dimerized silicon (100)-(2×1) with one Si–H bond per dimer atom, reaction Si-H* + PCl3 → Si-PCl2* + HCl (ligand exchange on a hydrogen-ended surface), simulation cell of area 1.18 nm² by transition-state theory on r2SCAN+rVV10 (remark: not checked against measurements; a lower path may exist) -> log_10 r for barrier crossing from the gas phase (r in s⁻¹ per unoccupied site, p = 1 Torr, T = 100 °C) -19.2, log_10 r for barrier crossing from the gas phase (r in s⁻¹ per unoccupied site, p = 1 Torr, T = 200 °C) -14.7, log_10 r for barrier crossing from the gas phase (r in s⁻¹ per unoccupied site, p = 1 Torr, T = 300 °C) -11.8, log_10 r for barrier crossing from the gas phase (r in s⁻¹ per unoccupied site, p = 1 Torr, T = 400 °C) -9.7, log10(k/s⁻¹) from the adsorbed state at 100 °C -11.7, log10(k/s⁻¹) from the adsorbed state at 200 °C -6.5
α-cristobalite SiO$_{2}$(101) with 4.9 single Si-OH groups per nm², reaction O-Cu(hfac)* + N2H4 → O-Cu(NHNH2)* + Hhfac (co-reactant's ligand exchange; following O-H* + Cu(hfac)2 → O-Cu(hfac)* + Hhfac; the grafted Cu is bonded to one O of the surface), surface supercell of 1.63 nm² by transition-state theory on HSE06-D3(BJ)//r2SCAN+rVV10 (remark: r2SCAN+rVV10 missed its lab check on barriers; the products lie above the transition state) -> lg(r/s⁻¹) per free surface site, gas → TS, 1 Torr, 400 °C -0.6, log10(k/s⁻¹) from the adsorbed state at 100 °C -9.3, log10(k/s⁻¹) from the adsorbed state at 200 °C -4.5, log10(k/s⁻¹) from the adsorbed state at 300 °C -1.4, log10(k/s⁻¹) from the adsorbed state at 400 °C 0.8
hydrogen-covered germanium (111) surface, reaction SiCl2(g) + H* → SiHCl2* (insertion in a surface bond) at a surface Ge atom, surface supercell of 1.25 nm² by transition-state theory on RPBE//r2SCAN+rVV10 (remark: not checked against measurements) -> lg(r/s⁻¹) per free surface site, gas → TS, 1 Torr, 300 °C -4.7, lg(r/s⁻¹) per free surface site, gas → TS, 1 Torr, 400 °C -3.7, lg(r/s⁻¹) per free surface site, gas → TS, 1 Torr, 500 °C -3.0
bare anatase TiO2(101), ligand transfer O* + CF4 → O-CF3* + F*, which hands F to a top Ti atom (originally bonded to 5 O), 1.55 nm² cell by transition-state theory on rev-vdW-DF2//r2SCAN+rVV10 (remark: not checked against measurements) -> log10 of the pseudo-first-order rate constant in s⁻¹ per free site, from the gas at 1 Torr and 150 °C -22.6, log10 of the pseudo-first-order rate constant in s⁻¹ per free site, from the gas at 1 Torr and 250 °C -17.8, log10 of the pseudo-first-order rate constant in s⁻¹ per free site, from the gas at 1 Torr and 350 °C -14.5, log10(k/s⁻¹) from the adsorbed state at 150 °C -14.2, log10(k/s⁻¹) from the adsorbed state at 250 °C -9.2, log10(k/s⁻¹) from the adsorbed state at 350 °C -5.7
hydroxylated m-HfO$_{2}$(-111) with 2.3 terminal and 2.3 bridging OH per nm², reaction O-BCl2* + H2O → O-BCl(OH)* + HCl (co-reactant's ligand exchange; following O-H* + BCl3 → O-BCl2* + HCl; the grafted B is bonded to two O of the surface), simulation cell of area 1.31 nm² by transition-state theory on rev-vdW-DF2//r2SCAN+rVV10 (remark: r2SCAN+rVV10 missed its lab check on barriers; the barrier may be largely the molecule's release from another site; the reference surface relaxed to a lower form) -> log_10 r for barrier crossing from the gas phase (r in s⁻¹ per unoccupied site, p = 1 Torr, T = 300 °C) -1.4, log_10 r for barrier crossing from the gas phase (r in s⁻¹ per unoccupied site, p = 1 Torr, T = 400 °C) -0.7, log10(k/s⁻¹) from the adsorbed state at 100 °C -7.5, log10(k/s⁻¹) from the adsorbed state at 200 °C -3.0, log10(k/s⁻¹) from the adsorbed state at 300 °C -0.1, log10(k/s⁻¹) from the adsorbed state at 400 °C 2.0
otherwise H-covered 3C-SiC(001)-2×1, reaction SiH4(g) → SiH3* + H* (dissociative adsorption) at the two atoms of one dimer (bare Si and bare Si), 1.52 nm² cell by transition-state theory on HSE06-D3(BJ)//r2SCAN+rVV10 (remark: r2SCAN+rVV10 missed its lab check on barriers) -> lg(r/s⁻¹) per free surface site, gas → TS, 1 Torr, 1350 °C 4.7, lg(r/s⁻¹) per free surface site, gas → TS, 1 Torr, 1600 °C 4.5, log10(k/s⁻¹) from the adsorbed state at 1100 °C 12.1, log10(k/s⁻¹) from the adsorbed state at 1350 °C 12.2, log10(k/s⁻¹) from the adsorbed state at 1600 °C 12.2
wurtzite ZnO(10-10) with a hydroxylated surface: terminal OH 3.0 nm⁻², bridging OH 3.0 nm⁻², H$_{2}$O 3.0 nm⁻², reaction O-H* + SiH2Cl2 → O-SiH2Cl* + HCl (first ligand exchange), surface supercell of 1.34 nm² by transition-state theory on rev-vdW-DF2//r2SCAN+rVV10 (remark: r2SCAN+rVV10 missed its lab check on barriers; a higher saddle may lie on the way) -> lg(r/s⁻¹) per free surface site, gas → TS, 1 Torr, 100 °C 1.8, lg(r/s⁻¹) per free surface site, gas → TS, 1 Torr, 200 °C 1.7, lg(r/s⁻¹) per free surface site, gas → TS, 1 Torr, 300 °C 1.6, lg(r/s⁻¹) per free surface site, gas → TS, 1 Torr, 400 °C 1.6, log10(k/s⁻¹) from the adsorbed state at 100 °C 4.1, log10(k/s⁻¹) from the adsorbed state at 200 °C 6.1
amorphous Si$_{3}$N$_{4}$ functionalized with NH$_{2}$ (4.3/nm²) and NH (4.3/nm²), etch step (*N)2(*NH)SiF + HF(g) → (*N)(*NH)SiF2 + *NH (HF breaking the Si-N back bond (to *N), with a neighbouring group of the surface as the proton's relay), reacting Si: initial d(Si-F) = 1.61 Å, d(Si-N) = 1.70, 1.78, 1.82 Å, 1.82 Å bond broken, 1.16 nm² supercell by transition-state theory on r2SCAN+rVV10 (remark: this method missed its lab check on barriers; its edge-sharing tetrahedra may be unusually reactive; one patch of a glass that a learned potential made; one site of one small amorphous model; the surface is metastable, as it has a lower form) -> common logarithm of the rate in s⁻¹ per empty site for crossing the barrier from the gas at 1 Torr and 250 °C -0.8, common logarithm of the rate in s⁻¹ per empty site for crossing the barrier from the gas at 1 Torr and 600 °C 0.2, common logarithm of the rate constant in s⁻¹ at 25 °C for barrier crossing from an intermediate -2.7, common logarithm of the rate constant in s⁻¹ at 250 °C for barrier crossing from an intermediate 4.1, common logarithm of the rate constant in s⁻¹ at 600 °C for barrier crossing from an intermediate 7.8
clean GaAs (110) facet, reaction H2O(g) → OH* + H* (dissociative adsorption; OH goes to the Ga atom and H to the As atom) at two top atoms that face each other across a trough (bare Ga and bare As), surface supercell of 1.35 nm² by transition-state theory on RPBE//r2SCAN+rVV10 (remark: r2SCAN+rVV10 missed its lab check on barriers) -> lg(r/s⁻¹) per free surface site, gas → TS, 1 Torr, 400 °C -0.9, lg(r/s⁻¹) per free surface site, gas → TS, 1 Torr, 550 °C -0.3, lg(r/s⁻¹) per free surface site, gas → TS, 1 Torr, 700 °C 0.2, log10(k/s⁻¹) from the adsorbed state at 400 °C 7.1, log10(k/s⁻¹) from the adsorbed state at 550 °C 8.2, log10(k/s⁻¹) from the adsorbed state at 700 °C 8.9
fully OH- and H-capped AlN(10-10), with one OH atop each uppermost Al and one H atop each uppermost N, etch step *NH + HF(g) → F (on 1 Al) + *NH-H (HF splitting its H-F bond), cell area 0.93 nm² by transition-state theory on ωB97M-V//r2SCAN+rVV10 (remark: not checked against measurements; the surface is metastable, as it has a lower form) -> log10 of the pseudo-first-order rate constant in s⁻¹ per free site, from the gas at 1 Torr and 250 °C -9.5, log10 of the pseudo-first-order rate constant in s⁻¹ per free site, from the gas at 1 Torr and 600 °C -4.9, log10(k/s⁻¹) from the adsorbed state at 25 °C -18.8, log10(k/s⁻¹) from the adsorbed state at 250 °C -5.5, log10(k/s⁻¹) from the adsorbed state at 600 °C 1.5
fluorinated m-ZrO$_{2}$(-111) with 18.0 F/nm², ligand transfer F* + Ga(CH3)3 → CH3* + GaF(CH3)2, which hands CH3 to a top Zr atom (originally bonded to 5 F and 3 O), cell area 1.33 nm² by transition-state theory on ωB97M-V//r2SCAN+rVV10 (remark: r2SCAN+rVV10 missed its lab check on barriers; a lower path may exist; the products lie above the transition state; the starting site has a lower form; the surface is metastable, as it has a lower form) -> log10 of the pseudo-first-order rate constant in s⁻¹ per free site, from the gas at 1 Torr and 150 °C -2.5, log10 of the pseudo-first-order rate constant in s⁻¹ per free site, from the gas at 1 Torr and 250 °C -2.2, log10 of the pseudo-first-order rate constant in s⁻¹ per free site, from the gas at 1 Torr and 350 °C -1.9, log10(k/s⁻¹) from the adsorbed state at 150 °C 3.3, log10(k/s⁻¹) from the adsorbed state at 250 °C 4.8, log10(k/s⁻¹) from the adsorbed state at 350 °C 5.9
bare InP(110), etch step HF(g) → F (on 1 In) + H (on 1 P) (HF splitting its H-F bond, starting over In and P), 1.47 nm² cell by transition-state theory on RPBE//r2SCAN+rVV10 (remark: not checked against measurements) -> common logarithm of the rate in s⁻¹ per empty site for crossing the barrier from the gas at 1 Torr and 600 °C 3.7, log10(k/s⁻¹) for barrier crossing from the adsorbed state at 25 °C 9.8, log10(k/s⁻¹) for barrier crossing from the adsorbed state at 250 °C 10.8, log10(k/s⁻¹) for barrier crossing from the adsorbed state at 600 °C 11.4
LaCl3(10-10), ligand transfer Cl* + Al(CH3)3 → CH3* + AlCl(CH3)2, which hands CH3 to a top La atom (originally bonded to 8 Cl), 1.96 nm² cell by transition-state theory on r2SCAN+rVV10 (remark: this method missed its lab check on barriers; a lower path may exist; the products lie above the transition state) -> log10 of the pseudo-first-order rate constant in s⁻¹ per free site, from the gas at 1 Torr and 150 °C -7.2, log10 of the pseudo-first-order rate constant in s⁻¹ per free site, from the gas at 1 Torr and 250 °C -6.0, log10 of the pseudo-first-order rate constant in s⁻¹ per free site, from the gas at 1 Torr and 350 °C -5.2, log10(k/s⁻¹) from the adsorbed state at 150 °C -5.0, log10(k/s⁻¹) from the adsorbed state at 250 °C -1.7, log10(k/s⁻¹) from the adsorbed state at 350 °C 0.5
a-InGaZnO$_{4}$ surface, OH coverage 6.9 nm⁻², reaction O-HfCl3* + H2O → O-HfCl2(OH)* + HCl (co-reactant's ligand exchange; following O-H* + HfCl4 → O-HfCl3* + HCl; the grafted Hf is bonded to one O and one OH of the surface), surface supercell of 1.16 nm² by transition-state theory on HSE06-D3(BJ)//r2SCAN+rVV10 (remark: r2SCAN+rVV10 missed its lab check on barriers; a higher saddle may lie on the way; one patch of a glass that a learned potential made; other bonds change too; the products lie above the transition state; the reference surface relaxed to a lower form; the saddle may be that of another motion; this method's largest rise lies between other states) -> lg(r/s⁻¹) per free surface site, gas → TS, 1 Torr, 300 °C 1.7, lg(r/s⁻¹) per free surface site, gas → TS, 1 Torr, 400 °C 2.0
clean 2×1 surface of pseudomorphic Si$_{0.5}$Ge$_{0.5}$(001) with the Si in-plane lattice parameter (in-plane strain −2.0%), reaction AsH3(g) → AsH2* + H* (dissociative adsorption; AsH2 goes to the Si atom and H to the Ge atom) at the two atoms of one dimer (bare Si and bare Ge), surface supercell of 2.36 nm² by transition-state theory on HSE06-D3(BJ)//r2SCAN+rVV10 (remark: r2SCAN+rVV10 missed its lab check on barriers; one random arrangement of the alloy) -> lg(r/s⁻¹) per free surface site, gas → TS, 1 Torr, 400 °C 4.6, lg(r/s⁻¹) per free surface site, gas → TS, 1 Torr, 600 °C 4.1, lg(r/s⁻¹) per free surface site, gas → TS, 1 Torr, 800 °C 3.9, lg(r/s⁻¹) per free surface site, gas → TS, 1 Torr, 1000 °C 3.7, log10(k/s⁻¹) from the adsorbed state at 400 °C 7.1, log10(k/s⁻¹) from the adsorbed state at 600 °C 8.3
(110) surface of diamond covered with hydrogen except at the reaction site, reaction C2H2(g) → C2H2* (addition to dangling bonds; one C atom bonds to each site) at two top atoms that face each other across a trough (bare C and bare C), surface supercell of 1.07 nm² by transition-state theory on ωB97M-V//r2SCAN+rVV10 (remark: r2SCAN+rVV10 missed its lab check on barriers) -> lg(r/s⁻¹) per free surface site, gas → TS, 1 Torr, 700 °C 1.5, lg(r/s⁻¹) per free surface site, gas → TS, 1 Torr, 900 °C 1.9, lg(r/s⁻¹) per free surface site, gas → TS, 1 Torr, 1100 °C 2.2, log10(k/s⁻¹) from the adsorbed state at 700 °C 8.5
α-Al$_{2}$O$_{3}$ (1-102) surface without adsorbates, etch step CF3I(g) → CF3 (on 1 Al and 1 O) + I (on 2 Al) (CF3I breaking its C-I bond), in-plane cell area of 1.22 nm² by transition-state theory on RPBE//r2SCAN+rVV10 (remark: not checked against measurements) -> common logarithm of the rate in s⁻¹ per empty site for crossing the barrier from the gas at 1 Torr and 25 °C -35.3, common logarithm of the rate in s⁻¹ per empty site for crossing the barrier from the gas at 1 Torr and 250 °C -19.7, common logarithm of the rate in s⁻¹ per empty site for crossing the barrier from the gas at 1 Torr and 600 °C -11.2
H-covered InN(0001), reaction Ga(CH3)3(g) + H* → Ga(CH3)2* + CH4(g) (exchange with a surface group; the molecule's C atom bonds to the surface group's H atom, and the rest of the molecule stays on the surface) at a surface In atom, H on three top atoms in four, 1.30 nm² cell by transition-state theory on RPBE//r2SCAN+rVV10 (remark: not checked against measurements; the barrier may be largely the molecule's release from another site) -> lg(r/s⁻¹) per free surface site, gas → TS, 1 Torr, 400 °C -10.2, lg(r/s⁻¹) per free surface site, gas → TS, 1 Torr, 550 °C -8.4, lg(r/s⁻¹) per free surface site, gas → TS, 1 Torr, 700 °C -7.1
otherwise uncovered (110) surface of GaSb, reaction PH3(g) + Cl* → PH2* + HCl(g) (exchange with a surface group; the molecule's H atom bonds to the surface group's Cl atom, and the rest of the molecule stays on the surface) at a surface Ga atom, with an H-terminated Sb neighbour, 1.58 nm² supercell by transition-state theory on rev-vdW-DF2//r2SCAN+rVV10 (remark: not checked against measurements; the products lie above the transition state; the saddle may be that of another motion) -> lg(r/s⁻¹) per free surface site, gas → TS, 1 Torr, 400 °C 0.7, lg(r/s⁻¹) per free surface site, gas → TS, 1 Torr, 550 °C 1.2, lg(r/s⁻¹) per free surface site, gas → TS, 1 Torr, 700 °C 1.6, log10(k/s⁻¹) from the adsorbed state at 400 °C 5.8, log10(k/s⁻¹) from the adsorbed state at 550 °C 7.2, log10(k/s⁻¹) from the adsorbed state at 700 °C 8.1